First-principles data

When the reaction Ga-O + H2 → Ga-H + H-O of one molecule with one Ga-O bond in amorphous InGaZnO4 (at one 2.01 Å bond picked as typical, with the attacked Ga bonded to 5 O, and the leaving O to 2 Ga and 2 Zn at angles of 89°, 106° and 126° to the bond, in the product) is calculated with r²SCAN+rVV10 (remark: a learned potential made the glass; other bonds change too; reducing the cations instead may be far more favourable), the distance between the attacked Ga and the leaving O is 3.44 Å, the distance between the attacked Ga and the attacking H of the molecule is 1.63 Å, the H(attacking)–H(transferred) distance is 1.23 Å and the distance of the transferred hydrogen atom from the leaving oxygen atom is 0.99 Å. When the reaction Ga-O + H2O → Ga-OH + H-O of one molecule with one Ga-O bond in Ga2O3 with an amorphous structure (in the pre-reaction complex at one representative 1.84 Å Ga–O bond, attacked Ga coordinated by 4 O, leaving O by 3 Ga at 114° and 114° to that bond) is calculated with r²SCAN+rVV10 (remark: a learned potential made the glass; other bonds change too), the distance between the attacked Ga and the leaving O is 1.84 Å, the distance between the attacked Ga and the O of the molecule is 2.32 Å, the distance between the attacking molecule's oxygen and the transferring hydrogen is 0.98 Å and the distance of the transferred hydrogen atom from the leaving oxygen atom is 4.05 Å.